PBEsol+DMFT predicts that a (110) film of Fe4Ge (about 9 Å thick, with Mo for the outermost Fe) has a largest lasting magnetic moment of any d shell in the paramagnetic regime of 1.532 μB and a largest unscreened (instantaneous) d-shell local moment of 2.180 μB. optB88-vdW predicts that the (101) face of tetragonal Hf3RuCu2 (No. 123) (9.1 Å film) has an electronic DOS in a window of about ±0.2 eV centered on the Fermi energy of 1.028 states/eV per atom. GGA-PBEsol predicts that F substituting for C in trigonal CV2 (No. 164) (1 in 9) has an electronic DOS in a window of about ±0.4 eV centered on the Fermi energy of 0.648 states/eV per atom. HSE predicts that the (101) face of tetragonal Ti2Rh4Ni2B (No. 139) (13.2 Å film) has a work function Φ of 5.2 eV. r²SCAN gives Ta3MoW2Al2 (I4mm) an atomic volume of 16 Å³/atom. HISS predicts that a neutral Au vacancy defect (5-fold site) in tetragonal Y2PdAu3Ga4 (No. 115) (30-atom cell) has an electronic DOS in a window of about ±0.4 eV centered on the Fermi energy of 0.385 states/eV per atom. rVV10 gives a sheet of Sc2S2BrI (Pmm2) (2 layers) (remark: doubtful) an electron effective mass of 1.14 m0. DFT-LDA predicts that tetragonal Sc5ZrAu4 (No. 123) (remark: doubtful: it includes the strain energy of another functional's geometry) has a ΔHf of -0.7 eV atom⁻¹. r²SCAN predicts that La5Ag4Sn (P4/mmm) has a ΔHf of -0.4 eV atom⁻¹. PET-MAD-S 1.6 (machine-learned potential) predicts that the (101) face of tetragonal Ga6Sn (No. 125) (7.1 Å film) has a surface energy σ of 0.5 J/m². vdW-DF-cx predicts that Ca3Pt2In3 (P-62m) has an electronic DOS in a window of about ±0.2 eV centered on the Fermi energy of 0.556 states/eV per atom. MACE-MPA-0 (machine-learned potential) predicts that tetragonal Nb5Mn (No. 123) has a shear modulus (VRH average) of 30.09 GPa, a Young's modulus (Voigt–Reuss–Hill average) of 85.54 GPa, a C11 of 263.5 GPa, a C12 of 137.8 GPa, a C13 of 129.5 GPa and a C33 of 311.4 GPa. r²SCAN gives In substituting for Tl (site 1 of 2) in FrTl3I4 (Cmmm) (1 in 12) a substitution energy E_sub of 0.5 eV. GGA-PBEsol gives S substituting for Se (next to 3 Cu and 1 Ge) in orthorhombic Cu2GeSe3 (1 in 15) (remark: doubtful: it relaxed to a cell whose proportions differ from the given one's by over 8%) an electronic DOS in a window of about ±0.4 eV centered on the Fermi energy of 0.190 states/eV per atom. r2SCAN+SOC gives the (110) face of orthorhombic ZrSnTe4 (No. 74) (11.2 Å film) an electron affinity (EA) of 5.2 eV. AM05 gives the (11-20) surface of LaRuCo2 (R3m) (8.3 Å film) a magnetic moment of 0.7 μB per atom.